Simulation summary

formula; space group; case; theory; result
η-Sn4Au; Ccce, #68; -0.8% isotropic strain within the (010) plane; GGA-PBE; "distance from Sn to its farthest first-shell neighbor 3.085 angstrom; relative change in the (010) interplanar spacing 0.805 %"
ordered Sn1.5Ge1.5N4; Pm, #6; +2.25% isotropic strain within the (001) plane; GGA-PBEsol; "distance from Sn to its farthest first-shell neighbor 2.073 angstrom; relative change in the (001) interplanar spacing -1.812 %"
SnIn3Cu4; Pmm2, #25; under uniaxial strain of +1% in the [100] direction; GGA-PBE; "distance from Sn to its farthest first-shell neighbor 2.829 angstrom; avg. transverse strain ε_T -0.294 %"
SnCu2BaSe4; Ama2, #40; -3% isotropic strain within the (001) plane; GGA-PBE; "distance from Sn to its farthest first-shell neighbor 2.592 angstrom; relative change in the (001) interplanar spacing 1.961 %"